First-principles data

Formula & System & Theory & Remark & Result \\
\hline
amorphous SiO$_2$ with a surface OH density of 4.1 nm⁻² & band of the twist of CH2 bonded to two C (mixed with the twist of CH2 bonded to C and Si; one mode per cell) at the reacting site before the step O-H* + O-Si(nPr)Cl2* → (O)2Si(nPr)Cl* + HCl (earlier: Si(nPr)Cl3 binds at O-H and loses Cl as HCl), simulation cell of 1.5 nm² & DFT-PBEsol & such values missed their lab check in r2SCAN+rVV10; one small patch, and a learned potential made the glass & harmonic normal-mode frequency 1271 cm⁻¹ \\
amorphous In-Ga-Zn-O (In:Ga:Zn = 1:1:4) & O atom (neighbours Zn at 2.00 Å (which has 4 O), Zn at 2.02 Å (4 O), In at 2.21 Å (5 O), In at 2.34 Å (6 O)), melt-quench model no. 5, without defects, 1 eV smearing, energy calibration from the experimental ZnO peak position & LAK with a full core hole on r2SCAN geometries & not checked against measurements; a learned potential made the glass & O K-edge absorption cross section at the 1st of 2 peaks 1.13 Mb; oxygen K-edge photoabsorption cross section at peak 2 of 2 0.75 Mb \\
interstitial hydrogen in amorphous indium zinc oxide (In:Zn = 1:3) & sample-averaged, E$_F$ = CBM, ½H$_2$ reference & HSE06 (relaxed in HSE06) & a learned potential made the glass; the activation energy is too high, to judge by measurements & formation energy of the most stable site plus percolation barrier for migration, charge +1 0.05 eV \\
gaseous Zn(OH)(hfac) & name: (hexafluoroacetylacetonato)(hydroxo)zinc & G0W0@ωB97X-D3(BJ)//ωB97X-D3(BJ) & not checked against measurements & binding energy of occupied level 8 counted down from the HOMO, degenerate levels counted once 15.4 eV; binding energy of occupied level 9 counted down from the HOMO, degenerate levels counted once 15.7 eV; binding energy of occupied level 10 counted down from the HOMO, degenerate levels counted once 15.8 eV; binding energy of occupied level 11 counted down from the HOMO, degenerate levels counted once 16.4 eV; binding energy of occupied level 12 counted down from the HOMO, degenerate levels counted once 16.8 eV; binding energy of occupied level 13 counted down from the HOMO, degenerate levels counted once 17.0 eV \\